Calculated properties

formula; space group; case; theory; softest optical mode frequency at q = 0 (negative if unstable) [cm⁻¹]
AgHg2GaO4; I-42m; -; DFT-PBEsol; -41.17
YHfIrZn; No. 216; -; MACE-MPA-0 (machine-learned potential); 46.30
YZr2N3; No. 139; (001)-plane biaxial strain: -1%; DFT-HSE06; 179.9
Mg2Zn3Al; R-3m; -1.6% biaxial strain in the (0001) plane; DFT-HSE06; 74.97
In5NP3As; No. 44; ε_[100] = -3%, uniaxial; DFT-PBEsol; 41.51
RbInC2O6; No. 148; -; SevenNet-0 (machine-learned potential); 64.63
NbMoPd; No. 129; (001)-plane biaxial strain: -1%; DFT-HSE06; 107.5
Ta2WRh; No. 225; -; vdW-DF-cx; 146.8